With optB88-vdW, we obtain for aluminum replacing mercury (AlHg) in ordered Cd0.25Hg0.25Zn0.5Te (space group Cm, no. 8) (substituted fraction x = 1/4) a computed largest eigenvalue gap in the neighborhood of the Fermi level of 0.321 eV and a computed HOMO-LUMO gap of 0.000 eV.
Calculations on a LaZrPd2Sb2(11-20) slab (space group P-3m1, no. 164) (9.1 Å thick film) with TM (remark: doubtful: it includes the strain energy of another functional's geometry) yield a surface energy of 1.36 J/m^2.